Computed values

vacant O site near the boundary between non-crystalline SiO2 and non-crystalline InGaZnO4, d = 3.3 Å from interface 1 into a-InGaZnO4, first shell 1 Ga / 1 In / 2 Zn by TASK (remark: one site in one model; one charge is only metastable; the glass itself may hold the carrier; includes a wider rearrangement of the stack; not converged with the cell's size; a lower structure may be missing; the same calculation in HSE06 missed its lab check) → +2/+1 CTL referenced to the VBM of amorphous InGaZnO4 2.51 eV
an O vacancy with 2 N in place of 2 O beside it near the interface of amorphous Al2O3 on amorphous InGaZnO4, 2.0 Å into the amorphous Al2O3 from interface 1 by r²SCAN (remark: one site in one model; one charge is only metastable; the glass itself may hold the carrier; includes a wider rearrangement of the stack; the same calculation in HSE06 missed its lab check) → +1/0 CTL referenced to the VBM of amorphous InGaZnO4 2.16 eV
oxygen interstitial close to the amorphous HfO2/amorphous InGaZnO4 interface, 1.4 Å deep in the amorphous InGaZnO4 measured from interface #1, number of bonds: 1 to O for charge +2 e, 1 to Ga and 3 to Zn for charge -2 e by r²SCAN (remark: one site in one model; a metastable level in HSE06; the glass itself may hold the carrier; the defect moves or rebonds away from this site; the same calculation in HSE06 missed its lab check) → +1/0 CTL referenced to the VBM of amorphous InGaZnO4 0.05 eV